Calculated properties

At the DD-r²SCAN level, the complex formed by substitutional Y on the Hf site and substitutional Sc on the Hf site (Y_Hf–Sc_Hf) in monoclinic HfO2 (P2_1/c, #14) (energetically preferred configuration in each charge state) (remark: not checked against measurements) shows a lowest principal value of the force dipole tensor at defect charge q = 0 (positive when it dilates the crystal) of 6.1 eV, an intermediate principal elastic dipole component, charge 0 (sign convention: positive = expansive) of 10.9 eV and a largest principal value of the elastic dipole tensor in charge state 0 (positive for lattice expansion) of 17.0 eV.
At the DD-r²SCAN + one-dimensional multiphonon theory with HSE06 coupling level, Al on Si's site next to As on Si's site in alpha-quartz SiO2 (P3221) (net spin 0 μB at charge 0 and 1 μB at charge -1) (remark: one charge is never the lowest (negative U); near or past the s-wave limit, so it only shows fast capture; such values missed their lab check badly, and real capture can be far faster) shows a direct NMP electron capture cross section, 300 K, charge state 0 of 1.2e-13 cm².
At the transition-state theory with Eckart tunneling on ωB97M-V//ωB97X-D3(BJ) level, the gas-phase protolysis Ru(Me-amd)2(CO)2 + HI → Ru(Me-amd)I(CO)2 + HMe-amd (HMe-amd: N,N'-dimethylacetamidine, Me-amd: N,N'-dimethylacetamidinate) (remark: this method missed its lab check on rates; overstated, as the saddle lies below the reactants; the pair may be trapped as a complex) shows a log10 of the high-pressure-limit rate constant (cm³ molecule⁻¹ s⁻¹) at 100 °C of -9.7, a log10 of the high-pressure-limit rate constant (cm³ molecule⁻¹ s⁻¹) at 200 °C of -10.3, a log10 of the high-pressure-limit rate constant (cm³ molecule⁻¹ s⁻¹) at 300 °C of -10.9 and a log10 of the high-pressure-limit rate constant (cm³ molecule⁻¹ s⁻¹) at 400 °C of -11.3.
At the PBEsol on HSE06 geometries level, the complex formed by substitutional Cd on the Ga site and substitutional Ca on the Ga site (Cd_Ga–Ca_Ga) in wurtzite GaN (charge -1, spin 1/2, about Cs symmetry, nucleus: Cd with 4 N at 2.15 to 2.18 Å, part of the defect, 2.18 Å from the atom with the most spin) (remark: the isotropic part lacks core polarization) shows an isotropic hyperfine parameter a(¹¹¹Cd) of 142 MHz and a ¹¹¹Cd dipolar hyperfine constant A_dip (A∥ = A_iso + 2A_dip) of -7.35 MHz.